Formula, System, Theory, Remark, Adsorbate-modified work function [eV]
Ru(0001)-(2×2) with 0.25 ML of O in hcp sites, "intact adsorbed SiH(NMe2)3, θ = 0.99 nm⁻²", r²SCAN on r²SCAN+rVV10 geometries, "at best metastable, as a reacted form is lower", 3.44
clean Ir(111) surface, "intact adsorbed SiMe3Cl, θ = 0.98 nm⁻²", r²SCAN on r²SCAN+rVV10 geometries, "at best metastable, as a reacted form is lower", 4.29